Computed values

r2SCAN run on near-interface Si dangling bond with three N back-bonds at Si₃N₄/GaN(1-100), 4.5 Å into the amorphous Si3N4 from interface 1, total charge 0, reaction: Si• + H2 → Si-H + H (remark: one path at one site in one model; the released atom ends up bonded, not free; not checked against measurements) finished: relative energy of the initial state (zero: separated neutral dangling bond and H₂ gas molecule) = 0.53 eV, transition-state energy relative to the isolated neutral dangling bond and gas-phase H₂ = 0.98 eV